DFT results

According to HSE06 on r2SCAN+rVV10 geometries, monolayer SnSSe on monolayer SnSe2, S-Sn-Se from the bottom, in AbC AbC stacking (stacking sequence read from the bottom up, capital letters denote anions, lattice-matched by strain) (remark: not checked against measurements) has an E_VBM − E_vac(top) at 0.24 of the way from Γ to M of -6.185 eV, a projected weight of the highest-energy valence band state on layer 1 from the bottom of 100 %, a projected weight of the highest-energy valence band state on layer 2 from the bottom of 0.00 %, a CB edge position (M point) vs. top vacuum level of -4.942 eV, a fraction of the CBM probability density in layer 1 from the bottom of 19 % and a fraction of the CBM probability density in layer 2 from the bottom of 81 %.